* an extra Br atom in amorphous W2N, mean over cells, without zero-point energy: RPBE on rescaled r2SCAN geometries (remark: not checked against measurements; the glass itself settled at a site, which makes this unsure; a most stable site has a host atom moved to another place, and a lower one may have been missed; a site's energy may be too low, if the glass itself settled; a learned potential made the glass) solution energy at the most stable site (per atom, from Br2 gas) 1.41 eV
* one additional F atom incorporated in an amorphous W36Si14N50 matrix, avg. over cells, w/o ZPE: r2SCAN (remark: not checked against measurements; the glass itself settled at a site, which makes this unsure; a most stable site has a host atom moved to another place, and a lower one may have been missed; a cell of the glass isn't fully settled; a learned potential made the glass) solution energy at the most stable site (per atom, from F2 gas) -4.33 eV
* one additional Cl atom incorporated in an amorphous Al60Ti40 matrix, one simulated sample, most stable site, local environment of Ti at 2.42, 2.45, 2.45 and 2.50 Å, neglecting zero-point motion: r2SCAN (remark: not checked against measurements; a site's energy may be too low, if the glass itself settled; a most stable site has a host atom moved to another place, and a lower one may have been missed; a learned potential made the glass) solution energy at the most stable site (per atom, from Cl2 gas) -0.69 eV
* an extra Cl atom in amorphous Ta4N, mean over cells, without zero-point energy: PBEsol on rescaled r2SCAN geometries (remark: not checked against measurements; a most stable site has a host atom moved to another place, and a lower one may have been missed; a learned potential made the glass) solution energy at the most stable site (per atom, from Cl2 gas) -0.55 eV